Computed values

| compound | system | method | remark | result |
|---|---|---|---|---|
| aqueous Si-Si cleavage reaction between HF and the Si(SiH₃)(OH)₂-SiH₃ cluster model of silicon | 3 further explicit waters, etchant at 1 mol/L, associative path | ωB97M-V/C-PCM//B3LYP-D4 | this method missed its lab check | ΔG_RC relative to isolated reactants (T = 25 °C) 20.6 kJ/mol; Gibbs activation energy ΔG‡ of TS1 measured from the separate reactants (2 H transfers with formation of the Si-F bond, 25 °C) 65.3 kJ/mol; G(adduct intermediate) − G(separated reactants) at 25 °C 43.3 kJ/mol; ΔG(25 °C) for separated reactants → TS2 (2 H transfers accompanying Si–Si cleavage) 81.0 kJ/mol; Gibbs free energy change from the separated reactants to the product complex at 25 °C -116.4 kJ/mol |
| interstitially incorporated N₂ molecule in amorphous InGaZnO₄ prepared by melt quenching at 3 K/ps | at a site beside a void where it rests at charge 0 as an N2 molecule, with N bonded to Zn at 2.18 Å, and N bonded to In at 2.42 Å, Fermi level at the conduction band minimum, against N2 gas | HSE06 | a learned potential made the glass; not checked against measurements; without dispersion; one site in one model | energy required to form the defect in charge state 0 1.55 eV |
| O-site F dopant in amorphous InGaZnO (In/Ga/Zn = 2/1/1) | at an O site originally bonded to Zn at 1.99 Å, Zn at 2.02 Å, In at 2.15 Å, In at 2.17 Å | HISS | a learned potential made the glass; not checked against measurements; one site in one model | incorporation energy of ½F₂ into the O vacancy (initial charge 0, final charge +1, Fermi energy at the CBM, negative if exothermic) -4.75 eV; incorporation energy of ½F₂ into the O vacancy (initial charge +2, final charge +1, Fermi energy at the CBM, negative if exothermic) -6.06 eV |
| β-silicon nitride | N vacancy complexed with Si-site Al (V_{N}–Al_{Si}), charge -1, spin 1/2, on the N site with 3 Si at a mean 1.73 Å, about Cs symmetry, nucleus: Al with 3 N at 1.87 to 1.89 Å, part of the defect, 2.72 Å from the atom with the most spin | r²SCAN on HSE06 geometries | the isotropic part lacks core polarization | ²⁷Al isotropic hyperfine coupling constant -45.4 MHz; ²⁷Al anisotropic hyperfine constant b (A∥ = a + 2b) 6.73 MHz |